Formula	System	Functional	Result
MoS2	recoiling S atom, 2H polytype, bonded to 3 Mo, 150-atom cell at 0 K, at r2SCAN+rVV10's lattice, kicked along [0.8 -1 0.2 -0.14], 60° from pointing at a bonded neighbour, on a line that passes 1.4 Å from the S atom 2.8 Å ahead, one trajectory after a recoil of 13.1 eV	r2SCAN molecular dynamics	displacement of the primary knock-on atom from its lattice site at 442.99 fs 4.73 Å
WSe<sub>2</sub>	struck W lattice atom, 2H polytype (6 Se neighbours), 150-atom box at 0 K on the r2SCAN+rVV10 lattice, knock-on aimed ~3° off one bond and away from its partner, 42° from head-on at a bonded neighbour, 47° from the c axis, clearing the Se atom 3.9 Å ahead by 1.4 Å, single 24.8 eV knock-on run	r2SCAN molecular dynamics	displacement of the primary knock-on atom from its lattice site at 9.71 fs 0.49 Å; displacement of the primary knock-on atom from its lattice site at 14.47 fs 0.71 Å; displacement of the primary knock-on atom from its lattice site at 19.65 fs 0.93 Å; displacement of the primary knock-on atom from its lattice site at 28.6 fs 1.25 Å; displacement of the primary knock-on atom from its lattice site at 42.31 fs 1.67 Å; displacement of the primary knock-on atom from its lattice site at 64.35 fs 2.21 Å